Relaxed structures from a DFT study of atomic Cl adsorbed on Al/Co-terminated CoAl(110) precovered with 13.2 Al per nm²

They can include metastable forms and reference structures, such as a clean host or a free molecule. Learned potentials proposed many of the starting structures, and made any amorphous part.

A slab (Al44ClCo32), relaxed in rev-vdW-DF2 with the first 32 atoms held:
77
Lattice="9.8332 0 0 -3.2777 9.2708 0 0 0 22.5" pbc="T T F"
Al 0 0 6
Co 2.458 0 6
Al 4.917 0 6
Co 7.375 0 6
Co -0.819 2.318 6
Al 1.639 2.318 6
Co 4.097 2.318 6
Al 6.555 2.318 6
Al -1.639 4.635 6
Co 0.819 4.635 6
Al 3.278 4.635 6
Co 5.736 4.635 6
Co -2.458 6.953 6
Al 0 6.953 6
Co 2.458 6.953 6
Al 4.917 6.953 6
Co 0.819 1.159 8.007
Al 3.278 1.159 8.007
Co 5.736 1.159 8.007
Al 8.194 1.159 8.007
Al 0 3.477 8.007
Co 2.458 3.477 8.007
Al 4.917 3.477 8.007
Co 7.375 3.477 8.007
Co -0.819 5.794 8.007
Al 1.639 5.794 8.007
Co 4.097 5.794 8.007
Al 6.555 5.794 8.007
Al -1.639 8.112 8.007
Co 0.819 8.112 8.007
Al 3.278 8.112 8.007
Co 5.736 8.112 8.007
Al 0.001 0.007 10.012
Co 7.376 0.001 9.994
Co -0.815 2.324 9.988
Al 1.655 2.324 10.026
Co 4.109 2.31 10.007
Al 6.562 2.321 10.012
Co 0.823 4.641 9.993
Co 5.729 4.638 10.006
Al -1.639 4.652 10.026
Co 2.449 6.941 9.997
Al 4.906 6.943 10.023
Co 7.364 6.962 10.007
Co -0.815 9.265 10.006
Al 1.633 9.257 10.023
Al 3.283 4.624 10.053
Al -0.013 6.955 10.053
Al 0.011 3.492 11.947
Co 5.763 1.143 12.036
Co 0.823 1.166 12.03
Al 3.279 1.152 11.991
Al 8.205 1.174 12.013
Al 4.921 3.472 12.008
Co 7.381 3.482 12.03
Al 1.631 5.783 11.962
Al 6.548 5.793 11.991
Al -1.644 8.114 12.008
Al 3.267 8.097 11.958
Co 5.712 8.132 12.036
Co 2.486 3.435 12.149
Co -0.868 5.807 12.149
Co 4.113 5.793 12.152
Co 0.813 8.127 12.151
Al -0.011 0.028 14.023
Al 6.584 2.318 14.023
Al 4.836 7.167 14.056
Al 1.867 9.267 14.056
Al 1.094 2.534 14.17
Al -1.254 4.194 14.17
Al 2.757 4.97 14.207
Al 0.489 6.574 14.207
Al 3.825 2.485 14.446
Al -2.21 6.753 14.446
Al 5.551 4.694 14.484
Al -0.704 9.118 14.484
Cl 3.361 8.23 15.587

A slab (Al44ClCo32), relaxed in rev-vdW-DF2 with the first 32 atoms held:
77
Lattice="9.8332 0 0 -3.2777 9.2708 0 0 0 22.5" pbc="T T F"
Al 0 0 6
Co 2.458 0 6
Al 4.917 0 6
Co 7.375 0 6
Co -0.819 2.318 6
Al 1.639 2.318 6
Co 4.097 2.318 6
Al 6.555 2.318 6
Al -1.639 4.635 6
Co 0.819 4.635 6
Al 3.278 4.635 6
Co 5.736 4.635 6
Co -2.458 6.953 6
Al 0 6.953 6
Co 2.458 6.953 6
Al 4.917 6.953 6
Co 0.819 1.159 8.007
Al 3.278 1.159 8.007
Co 5.736 1.159 8.007
Al 8.194 1.159 8.007
Al 0 3.477 8.007
Co 2.458 3.477 8.007
Al 4.917 3.477 8.007
Co 7.375 3.477 8.007
Co -0.819 5.794 8.007
Al 1.639 5.794 8.007
Co 4.097 5.794 8.007
Al 6.555 5.794 8.007
Al -1.639 8.112 8.007
Co 0.819 8.112 8.007
Al 3.278 8.112 8.007
Co 5.736 8.112 8.007
Co 2.452 0.004 10
Co -0.813 2.313 9.994
Al 1.646 2.327 10.009
Co 4.1 2.32 10.003
Al 6.552 2.305 10.015
Al -1.628 4.643 10.015
Co 0.827 4.64 10.001
Al 3.296 4.64 10.038
Co 5.743 4.631 10.006
Al 4.918 6.934 10.038
Co 7.373 6.949 10.002
Al 0.001 6.962 10.044
Co 2.456 6.955 10.002
Al 1.631 9.267 10.044
Co 4.095 9.262 10.001
Al 6.549 9.261 10.009
Al 8.204 1.144 12
Co 0.83 1.151 12.029
Al 3.296 1.155 11.975
Co 7.415 3.449 11.991
Al 0.017 3.472 12
Al 4.931 3.47 12.018
Al 1.655 5.803 11.959
Al 6.566 5.783 12.018
Al -1.629 8.096 11.975
Al 3.275 8.094 11.959
Co 5.738 1.159 12.094
Co 2.467 3.472 12.063
Co -0.819 5.792 12.094
Co 5.743 8.105 12.063
Co 4.137 5.766 12.163
Co 0.796 8.128 12.196
Al 0.029 0.023 13.982
Al 1.626 2.282 13.982
Al 6.691 2.346 14.044
Al 8.213 4.498 14.044
Al 2.768 4.878 14.185
Al 0.453 6.389 14.246
Al 4.518 7.353 14.185
Al 2.322 9.032 14.246
Al 5.452 4.837 14.44
Al -0.386 8.964 14.351
Al 4.156 2.284 14.546
Al -2.407 6.908 14.547
Cl 0.116 1.656 15.714

A slab (Al44Co32), relaxed in rev-vdW-DF2 with the first 32 atoms held:
76
Lattice="9.8332 0 0 -3.2777 9.2708 0 0 0 22.5" pbc="T T F"
Al 0 0 6
Co 2.458 0 6
Al 4.917 0 6
Co 7.375 0 6
Co -0.819 2.318 6
Al 1.639 2.318 6
Co 4.097 2.318 6
Al 6.555 2.318 6
Al -1.639 4.635 6
Co 0.819 4.635 6
Al 3.278 4.635 6
Co 5.736 4.635 6
Co -2.458 6.953 6
Al 0 6.953 6
Co 2.458 6.953 6
Al 4.917 6.953 6
Co 0.819 1.159 8.007
Al 3.278 1.159 8.007
Co 5.736 1.159 8.007
Al 8.194 1.159 8.007
Al 0 3.477 8.007
Co 2.458 3.477 8.007
Al 4.917 3.477 8.007
Co 7.375 3.477 8.007
Co -0.819 5.794 8.007
Al 1.639 5.794 8.007
Co 4.097 5.794 8.007
Al 6.555 5.794 8.007
Al -1.639 8.112 8.007
Co 0.819 8.112 8.007
Al 3.278 8.112 8.007
Co 5.736 8.112 8.007
Al 0.005 0.01 10.012
Co 2.458 0 10.003
Co 7.375 0 9.996
Co -0.814 2.325 10.001
Al 1.653 2.321 10.043
Co 4.101 2.315 9.998
Al 6.563 2.326 10.012
Al -1.641 4.649 10.043
Co 0.82 4.636 10.001
Al 3.28 4.622 10.044
Co 5.736 4.635 10.003
Co 2.453 6.946 10.002
Al 4.909 6.944 10.013
Al -0.014 6.951 10.044
Co 7.371 6.956 9.998
Al 1.633 9.261 10.013
Co 5.757 1.144 11.998
Al 3.288 1.158 11.997
Al 8.203 1.17 12.001
Al 0.009 3.489 11.96
Al 4.921 3.468 11.996
Al 1.63 5.783 11.962
Al 6.551 5.803 11.997
Al -1.649 8.114 11.996
Al 3.269 8.1 12.001
Co 5.714 8.127 11.998
Co 0.826 1.15 12.084
Co 7.365 3.48 12.084
Co 4.108 5.791 12.086
Co 0.813 8.121 12.086
Co 2.49 3.453 12.165
Co -0.852 5.817 12.166
Al 5.067 0.002 14.059
Al 6.601 2.179 14.058
Al 4.867 7.096 14.059
Al 6.409 9.268 14.057
Al 1.068 2.571 14.205
Al -1.21 4.182 14.205
Al 2.846 5.09 14.209
Al 0.573 6.699 14.209
Al 3.791 2.533 14.399
Al -2.154 6.737 14.398
Al 2.461 -0.001 14.46
Al 5.733 4.638 14.461
